1. neutral Ge–O bond hydrolysis in Ge(OH)–OGeOH (GeO cluster model) in water, microsolvated by 3 additional waters, in pure water, associative channel: ωB97M-V/SMD//B3LYP-D4 (remark: this method missed its lab check; no saddle was found, so a constrained structure stands in for it) electronic energy of transition state 1 (germanium–oxygen bond formation) referenced to the infinitely separated reactants -27.3 kJ/mol
2. an As vacancy near the interface of Al2O3 on Ga-terminated GaAs(001), 1.7 Å into the GaAs from interface 1, the upper cation-terminated (001) face of GaAs against Al2O3, at a site bonded to 4 Ga: HSE06 (remark: one site in one model; a metastable level; the defect moves or rebonds away from this site; includes a wider rearrangement of the stack; not converged with the cell's size; this method missed its lab check) trap energy ET − EV for the 0/-1 transition, with respect to the GaAs valence band 0.91 eV, (0/-1) charge transition level below the CBM of GaAs 0.34 eV, (0/-1) charge transition level above the VBM of amorphous Al₂O₃ 3.67 eV, separation between the amorphous Al₂O₃ conduction-band edge and the 0/-1 trap level, EC − Et 1.77 eV
3. amorphous oxide of In and Zn in the atomic ratio 1:3, O atom (neighbours Zn at 1.90 Å (which has 4 O), Zn at 1.92 Å (4 O), Zn at 2.01 Å (4 O), Zn at 2.06 Å (5 O)), quenched sample no. 5, free of defects, convolved with a 1 eV broadening function, energies calibrated on the observed peak of ZnO: r2SCAN with half a core hole (remark: not checked against measurements; a learned potential made the glass) O K-edge absorption intensity at the top of peak 1 of 3 (as a cross section) 1.27 Mb, oxygen K-edge photoabsorption cross section at peak 2 of 3 0.69 Mb, O K-edge XAS peak height (absolute cross section, 3rd of 3 peaks) 0.61 Mb
4. bare ruthenium (0001) substrate, band of the symmetric Si-C stretch of CH3 bonded to Ru and Si (one mode per cell) at the reacting site before the step SiMe3* → SiMe2* + Me* (earlier: SiMe3(NMe2) dissociates at its bond to NMe2), 1.0 nm² per periodic cell: PBEsol (remark: not checked against measurements) infrared intensity per cell for polarization perpendicular to the surface 0.8 km/mol
5. Ni monomer at an A step (square microfacet) on Cu(111): transition-state theory on PBEsol with r2SCAN+rVV10's prefactor (remark: the same calculation in r2SCAN+rVV10 missed its lab check on barriers; the prefactor is assumed, and may be tenfold off) push-out rate per path for descending the step at 25 °C 4.8e+07 s⁻¹, push-out rate per path for descending the step at 100 °C 4.1e+08 s⁻¹, push-out rate per path for descending the step at 250 °C 4.8e+09 s⁻¹, push-out rate per path for descending the step at 400 °C 1.9e+10 s⁻¹
6. Σ9 (221)[1-10] symmetric tilt grain boundary in face-centred cubic Ag with Ga replacing Ag at the boundary, 0 K tensile test normal to the grain boundary with no lateral cell relaxation, one Ga atom for every 0.51 nm² of boundary, 80-site bicrystal model measuring 5.8 Å in its narrowest direction with a boundary every 14 Å, original gauge length for strain taken as the clean bicrystal's length: r2SCAN distance between the Ag-Ga neighbours that the load stretches most (at 0% strain) 2.75 Å, radius of the largest cavity at a strain of 0%, from its centre to the nearest nucleus 2.2 Å
7. aqueous oxidation of the Si-Sb bond of SiH2(OH)-SbH2 (a cluster model of antimony-doped silicon) by H2O2 with HF, 3 further explicit waters, etchant at 1 mol/L, its parts already together, a second alternative to the lowest path found, multistep oxidation: ωB97M-V/SMD//B3LYP-D4 (remark: this method missed its lab check) activation free energy at 25 °C (largest rise from the reactants or any earlier minimum) 103.2 kJ/mol
8. bare Ta(110), surface Ta atom (bonded to 10 Ta, and to C of the adsorbate; 0.1 Å above the adsorbate-free surface's top heavy atom; one of 3 alike) beside reacted InMe3 (split into CH3In (on Ta) and 2 × CH3 (on Ta)), coverage 0.81 per nm²: PBEsol ΔSCF on r2SCAN+rVV10 geometries (remark: its lab check passed, but had no case like this; other products may be lower) Ta 4f7/2 binding energy (referenced to the Fermi level, calibrated to one measured line) 21.98 eV, binding energy offset of the tantalum 4f7/2 photoemission peak from the substrate's own peak 0.41 eV
9. V₂AlC (vanadium aluminum carbide) (space group P6₃/mmc), boron trapped by the vanadium vacancy, B adjacent to 3 C: r2SCAN ħω_min of the three B normal modes (frozen host) 56 meV, energy quantum of the second-highest of the three localised boron vibrations with the host held fixed 82 meV, ħω_max of the three B modes (fixed host) 82 meV
10. CH₃C(CH₂)N* → CH₃C(CH)N* + H* step on the (101) face of Al/Cu-terminated θ-CuAl₂: r2SCAN+rVV10//rev-vdW-DF2 (remark: the same calculation in rev-vdW-DF2 missed its lab check; the surface itself rearranges) Ea from the adsorbed reactant 1.10 eV
11. Ge (germanium), Cu(Ge) center, at the measured lattice, charge 0, spin 1/2, about Cs symmetry, nucleus: Ge with 4 Ge at 2.44 to 2.45 Å, 3.96 Å from the atom with the most spin, mean of 2 alike: DD-PBE0 on HSE06 geometries (remark: probably depends on the cell's size; sensitive to the k-mesh) site spin magnetisation (Voronoi-cell integration) 0.014 electrons
12. reaction Rh(hfac)(CO)₂* → Rh(CF₃C(O)CC(CF₃)O)(CO)₂* + H* on Rh(111) precovered with 10.2 Si per nm², 1.57 nm² cell, hfac: hexafluoroacetylacetonate: RPBE//rev-vdW-DF2 (remark: the barrier may be too high, as the path starts above the reactants' lowest state; the surface itself rearranges) TS energy vs. gas-phase reactant -0.30 eV
13. monoclinic hafnium oxide, Nb(Hf)–S(O) pair, charge 0, spin 1/2, on the O site with 3 Hf at a mean 2.08 Å, about C1 symmetry, nucleus: Nb with 6 O at 2.09 to 2.23 Å and 1 S at 2.31 Å, part of the defect and with the most spin: DD-PBE0 on HSE06 geometries (remark: transition-metal guests' couplings missed their lab check; much of the isotropic part may be the PAW potential's error; the PAW potential put a test molecule's isotropic part far off; the orbital term is left out, and may be large) A_iso(⁹³Nb) -213 MHz
14. F-doped cubic SrTiO₃ (Pm-3m) with 4.17% of the O sites substituted (2.1×10²¹ cm⁻³), periodic dopants in the neutral charge state, lattice vectors of the r2SCAN-relaxed undoped host, spin-orbit effects omitted: LAK on r2SCAN geometries (remark: not checked against measurements; forms that distort the whole host were lower) number of conduction-band electrons per donor 1
15. hexagonal La₂O₃(0001) hydroxylated to 10.0 OH groups per nm², band of the O-H stretch of weakly hydrogen-bonded OH bonded to Hf and two La (one mode per cell) at the reacting site after the step O-H* + HfCl4 → O-HfCl3* + HCl, 1.2 nm² per periodic cell: r2SCAN+rVV10 (remark: not checked against measurements; one of several forms of this termination; the product may have lower forms) infrared intensity per cell for polarization perpendicular to the surface 6.2 km/mol
16. AlCl₃ on Al/Rh-terminated RhAl(110) in the presence of preadsorbed fluorine (11.9 × 10¹⁴ atoms/cm²), slab cell with a surface area of 1.01 nm²: r2SCAN+rVV10//rev-vdW-DF2 (remark: the same calculation in rev-vdW-DF2 missed its lab check on clean surfaces; the surface itself rearranges; the layer rearranges into a lower form than its reference; an adsorbed state may be short-lived; it may split as it lands; may include a further rebuilding of the surface) energy of adsorption (negative = exothermic) -2.02 eV
17. the reaction Ni(tmeda)Cl* → NiCl* + tmeda* on Ni/Si-terminated NiSi(010) (axes b < a < c), tmeda: tetramethylethylenediamine: optB88-vdW//rev-vdW-DF2 (remark: this method puts whole depositions too far uphill) ΔE of reaction with adsorbates at infinite separation 0.02 eV
18. SiHCl₃ on the Si-terminated (112) surface of tetragonal MoSi₂ bearing 8.1 CO species per nm², slab cell with a surface area of 1.24 nm²: rev-vdW-DF2 (remark: this method missed its lab check on clean surfaces; the surface itself rearranges; the layer rearranges into a lower form than its reference; an adsorbed state may be short-lived; the layer has a lower arrangement that the search missed; may include a further rebuilding of the surface) energy of adsorption (negative = exothermic) -0.41 eV, change in adsorbate binding energy from the clean surface (positive = weakened, negative = strengthened) -0.01 eV
19. CuBr(110), reaction Cu* + Br* + pyridine(g) → Cu vacancy + CuBr(py)(g) (py = pyridine) at a top Cu atom (originally bonded to 3 Br), 1.78 nm² cell: rev-vdW-DF2//r2SCAN+rVV10 (remark: not checked against measurements; the whole slab distorted, so it may not be the real surface) energy change of the overall reaction per etched atom 0.46 eV
20. GaAs (gallium arsenide), Bᵢ center, [defect] = 1×10²⁰ cm⁻³, q = -1, ignoring scattering from mobile carriers: HSE06 (partly with r2SCAN force constants) + T-matrix and Boltzmann transport (remark: the same calculation in r2SCAN missed its lab check on dopants that give free carriers; the defect's scattering is probably a little low; from a small supercell, whose images affect the defect strongly) average inverse relaxation time for phonon-defect scattering at 0.5 THz (force-constant change ΔK only) 0.23 ns⁻¹, average inverse relaxation time for phonon-defect scattering at 1 THz (force-constant change ΔK only) 6.1 ns⁻¹, average inverse relaxation time for phonon-defect scattering at 1.5 THz (force-constant change ΔK only) 72 ns⁻¹, average inverse relaxation time for phonon-defect scattering at 2 THz (force-constant change ΔK only) 110 ns⁻¹, average inverse relaxation time for phonon-defect scattering at 3 THz (force-constant change ΔK only) 120 ns⁻¹, average inverse relaxation time for phonon-defect scattering at 4 THz (force-constant change ΔK only) 100 ns⁻¹
21. P-doped ZnTe (F-43m, 5.6×10²⁰ cm⁻³, 3.12% of Te sites substituted), neutral dopant in a periodic supercell, lattice parameters fixed at undoped r2SCAN+rVV10 values, -43m site symmetry: r2SCAN (remark: not checked against measurements) mean NN distance dNN of P 2.321 Å, P off-center displacement 0.00 Å, ⟨dNN⟩ of the replaced atom in the pure host 2.633 Å
22. HfCp(NMe2)3 adsorbed on bare θ-TaN(0001), ending in Ta, associative (non-dissociative) adsorption at 1.12 nm⁻²: rev-vdW-DF2 (remark: partly dissociated, with a bond stretched by over 18%; the surface is metastable, as it has a lower form) min. d(Hf–Ta), adsorbate Hf to surface Ta 2.97 Å
23. sapphire (alumina), Ca(Al)–Ga(Al) pair, charge 0, spin 1/2, about C1 symmetry, nucleus: Al with 6 O at 1.81 to 2.03 Å, 2.0 Å from the atom with the most spin: PBEsol on HSE06 geometries ²⁷Al CQ 4.89 MHz, site spin magnetisation (Voronoi-cell integration) -0.005 electrons
24. In-Ga-Zn oxide (amorphous, 5:1:6 metal atomic ratio), Zn atom (bonded to 4 O; to 5 O without the defect; 3.58 Å from the defect) at interstitial H (charge -1; as a hydroxyl; nearest metals Zn at 2.3 Å, In at 2.5 Å, Ga at 2.8 Å, In at 3.0 Å and Zn at 3.2 Å): r2SCAN (remark: not checked against measurements; a learned potential made the glass; it may ionize in a larger cell; metals trap two of the electrons, and in HSE06 such forms are almost never as stable as charge +1; includes a lasting rearrangement of the glass; without the cell's charged background, about 0.2 eV higher per unit of positive charge; with the core hole its sign may differ) initial-state chemical shift of the Zn 1s binding energy from its mean in the defect-free film 0.56 eV, initial-state Zn 1s core-level binding energy shift relative to the same atom in the defect-free structure 0.26 eV
25. gas-phase ligand exchange between CoCl₂ and Al(C₂H₅)₃ to form Co(C₂H₅)Cl and Al(C₂H₅)₂Cl: ωB97X-D3(BJ) reacting Co-Cl bond length in reactant 1 2.09 Å, Mayer bond order of the first reactant's reacting cobalt–chlorine bond 1.13, Hirshfeld partial charge on the Co atom of the first reactant 0.44 e, reacting Al-C bond distance in reactant 2 1.96 Å, Al-C Mayer BO (reacting bond, reactant 2) 1.03, Hirshfeld charge on Al in the second reactant 0.57 e
26. In-Ga-Zn oxide (amorphous, 2:1:2 metal atomic ratio), O atom (bonded to 2 In and 1 Zn at 1.91 to 2.15 Å), quenched structure 7, no defects: r2SCAN (remark: such values missed their lab check; a learned potential made the glass) ¹⁷O QCC (C_Q) -5.20 MHz, electric-field-gradient (EFG) asymmetry η 0.85
27. adsorbate-free Re(0001) surface, ordered monolayer of the thiol C6H6S (R-SH → RS* + ½ H2, R = phenyl), 4.36 molecules/nm², 2 per cell: BEEF-vdW on rev-vdW-DF2 geometries (remark: this kind of calculation missed its lab check; such changes were mostly too negative) coating-induced work function change -1.56 eV
28. NbAl₃ (niobium trialuminide) (space group I4/mmm), rhenium diffusion by exchange with a vacancy, Re substituting for Al together with an Al vacancy as the initial state, whose lowest-energy solute-vacancy complex places Re on an Nb site: PBEsol on r2SCAN geometries (remark: the same calculation in r2SCAN missed its lab check; an upper bound) Q at fixed vacancy concentration 0.71 eV
29. gaseous Mo((CH3)3CNH)I3: ωB97M-V//ωB97X-D3(BJ) (remark: the singlet is spin-contaminated, so the true gap may be twice this) ΔE(triplet → singlet) 32.8 kJ/mol
30. hydroxylated bixbyite Y₂O₃(111), with 3.1 bridging OH per nm², after replacing 3.1 OH per nm² by Br, 1.94 nm² slab cell: RPBE//r2SCAN+rVV10 vacuum potential energy step change from the unmodified surface, relative to the deep-slab potential 1.81 eV
31. the aqueous cleavage of the Ga-O bond of Ga(OH)2(H2O)-OGa(OH)2(H2O) (a cluster model of Ga2O3) by HF with H3O⁺, 3 further explicit waters, etchant at 1 mol/L, its parts already together, a path on which the metal first binds the new group: PBE0-D3(BJ)/SMD//B3LYP-D4 (remark: this method missed its lab check; includes the metal's uptake of water; the metal may hold too few waters; forms with a further bridge, which can be much lower, were left out) Gibbs free energy of the reactant complex relative to the separated reactants at 25 °C -42.9 kJ/mol, G(TS1) − G(separated reactants) for Ga–F formation at 25 °C -20.4 kJ/mol, ΔG of the product complex vs. separated reactants (25 °C) -54.4 kJ/mol
32. intermediate minimum on the potential energy surface for the gas-phase ligand exchange WOF₄ + BCl₃ → WOClF₃ + BCl₂F, singlet, with both the reactant and the product bonds: ωB97M-V//ωB97X-D3(BJ) (remark: not checked against measurements) enthalpy change from the free reactants at 298 K -0.5 kJ/mol